{"compound": "solid Ti(C7H7)(C5H4Me) (C7H7 has SMILES C1=CC=C[CH-]C=C1)", "system": "molecular crystal, P21/c symmetry, primitive-cell Z = 4, hypothetical structure with the Zr analogue as template", "method": "rev-vdW-DF2", "average Ti–C bond length [Å]": 2.259, "shortest intermolecular C···H distance [Å]": 2.58, "smallest intermolecular H–H separation [Å]": 2.12, "smallest intermolecular C–C separation [Å]": 3.50}
{"compound": "SiOCH(CH2N(CH3)2)(CH3) on a (111)-oriented Cu surface", "method": "rev-vdW-DF2", "remark": "this method missed its lab check", "E_form relative to CH4, NH3, H2O, SiH4 and H2 gases [eV]": 3.22}
{"compound": "clean Mo(110) surface", "system": "C atom (in C2H5Zn; bonded to 2 H, C and Zn) of the adsorbed product of the step ZnEt2 → ZnEt* + Et*, surface coverage 0.89 nm⁻²", "method": "r²SCAN ΔSCF on r²SCAN+rVV10 geometries", "remark": "not checked against measurements; the product may have lower forms", "initial-state part of the C 1s shift (relative to C bonded to 2 H, C and Zn in gaseous ZnEt2, after adding the adsorbate-free surface's work function) [eV]": 0.55}
{"compound": "ScRh3Si7", "space_group": "R-3c", "system": "r2SCAN structure", "method": "PBEsol + Boltzmann transport with a constant mean free path", "remark": "the same calculation in r2SCAN missed its lab check; the mean Hall coefficient's sign depends on the scattering that is assumed; so anisotropic that a polycrystal's value can lie far from the mean", "ordinary RH at 295 K (H ∥ a, low-field limit, negative if electron-like) [×10⁻¹⁰ m³/C]": -15.5, "weak-field ordinary Hall constant at 295 K for a c-axis field (positive if hole-like) [×10⁻¹⁰ m³/C]": -16.6, "directionally averaged low-field Hall coefficient R0 at T = 295 K [×10⁻¹⁰ m³/C]": -15.9}
{"compound": "clean W(110) surface", "system": "reaction AlMe2(OiPr) → AlC4H10O* + CH3* (AlMe2(OiPr) = isopropoxodimethylaluminium) at a full inhibitor layer of (dimethylamino)trimethylsilane (bound by SiMe3(NMe2) → SiC5H14N* + ½ H2; 2.0 per nm²), less one molecule per cell,, lateral cell area 1.48 nm², under 10 Pa of gas", "method": "transition-state theory on r²SCAN+rVV10", "remark": "not checked against measurements; from a constrained structure, not a true saddle; with estimated vibrations", "Arrhenius activation energy referenced to the adsorbed state at 250 °C [eV]": 0.01, "log10 of the attempt frequency for reaction from the adsorbed state in s⁻¹ at 250 °C": 13.1, "log10 of the first-order rate constant for reaction of the adsorbed species, in s⁻¹, at 250 °C": 13.0, "log10 of the rate constant of the reverse reaction in s⁻¹ at 250 °C": 11.2, "log₁₀ of the forward reaction rate per surface site (s⁻¹) at 250 °C, back reaction ignored": 4.3}
{"compound": "Nb (columbium)", "space_group": "Im-3m, no. 229", "system": "O–vacancy complex, O coordinated by 5 Nb, vacancy formation energy included, O from H2O releasing H2", "method": "RPBE on rescaled r²SCAN geometries", "remark": "not checked against measurements", "solution energy E_sol excluding zero-point energy [eV]": 0.82, "impurity solution energy after r2SCAN zero-point correction [eV]": 0.60}
{"compound": "isolated neutral H–Br atom pair", "system": "putative electronic ground state", "method": "scalar-relativistic r²SCAN", "highest occupied one-electron energy level at an internuclear separation of 1.2 Å [eV]": -7.87}
{"compound": "Mo(NH)F6 adsorbed on Mo/N-terminated β-Mo2N(001)", "method": "optB88-vdW//rev-vdW-DF2", "remark": "the same calculation in rev-vdW-DF2 missed its lab check; some starts fell apart, so it may be short-lived", "ΔE_form (ref. Mo(s), HF(g), NH3(g), H2(g)) [eV]": -5.79}
{"compound": "the reaction RuCp(CO)2* → RuCp(CO)* + CO* on Ru(10-11)", "method": "RPBE//rev-vdW-DF2", "remark": "this method puts whole depositions too far uphill", "energy change of the surface reaction, each species adsorbed on its own [eV]": -0.55}
{"compound": "hydroxylated m-ZrO2(-111) with 4.5 bridging OH/nm²", "system": "reaction C4H10O3P* + H2O → BuPO3H2 + OH* at a full inhibitor layer of butylphosphonic acid (bound by BuPO3H2 + OH* → PC4H10O3* + H2O; 4.5 per nm²), lateral cell area 1.33 nm², under 10 Pa of gas", "method": "transition-state theory on HSE06-D3(BJ)//r²SCAN+rVV10", "remark": "r2SCAN+rVV10 missed its lab check on layers' densities and losses; a higher saddle may lie on the way; the reference surface relaxed to a lower form", "Arrhenius activation energy referenced to the adsorbed state at 250 °C [eV]": 0.72, "log10 of the first-order rate constant for reaction of the adsorbed species, in s⁻¹, at 250 °C": 5.0, "log10 of the probability of reaction per gas-surface collision at 250 °C": -15.4}
{"compound": "reaction Ni(acac)2* → Ni(acac)* + acac* on Ni/Si-terminated NiSi(111)", "system": "acac: acetylacetonate", "method": "harmonic transition-state theory on RPBE//rev-vdW-DF2", "remark": "an adsorbed state has a lower form, perhaps behind a barrier; DFT didn't follow the whole path", "log10(kf/s⁻¹) at 200 °C": 10.1, "log10(kf/s⁻¹) at 300 °C": 10.5, "log10(kf/s⁻¹) at 400 °C": 10.8}
{"compound": "Si(CH3)3(N(C(CH3)(NCH(CH3)2))(CH(CH3)2)) adsorbed on Co(0001)", "method": "RPBE//rev-vdW-DF2", "remark": "the same calculation in rev-vdW-DF2 missed its lab check", "surface binding energy of the adsorbate, Eb (negative if bound) [eV]": 0.75, "ΔE_form (ref. CH4(g), NH3(g), SiH4(g), H2(g)) [eV]": 10.41}
{"compound": "formation of surface-bound CHCHCHCHC from adsorbed cyclo[CCHCHCHCH] on the Si termination of PtSi(011) (lattice constants b < a < c)", "method": "harmonic transition-state theory on rev-vdW-DF2", "remark": "this method missed its lab check on barriers; the surface itself rearranges", "log10 of the reverse rate constant in s⁻¹ at 300 °C": 1.7}
{"compound": "amorphous Si40C44H60 (SiC:H, [H] = 42 at.%)", "system": "one NH3 molecule, lowest-energy site in one cell, centered 2.15 Å from the nearest atom of the pristine glass, shortest H–H contact 1.98 Å", "method": "r²SCAN+rVV10", "remark": "not checked against measurements; the glass is a bond-switching model", "insertion energy (from the gas phase, negative when bound) [eV]": -0.04, "ZPE term in the dissolution energy [eV]": 0.10}
{"compound": "amorphous In-Zn oxide (In:Zn = 5:1)", "system": "In atom (bonded to 5 O at 2.11 to 2.17 Å), defect-free, quenched sample 2", "method": "r²SCAN with semicore states", "remark": "such values missed their lab check, which had only other elements; a learned potential made the glass", "¹¹⁵In NQCC (C_Q) [MHz]": -185}
{"compound": "gas-phase dissociation InMe2(NC4H8)⁻ → InMe2⁻ + NC4H8", "system": "ligand: pyrrolidino", "method": "ωB97M-V//ωB97X-D3(BJ)", "remark": "not checked against measurements", "fragmentation energy at 0 K [eV]": 1.75}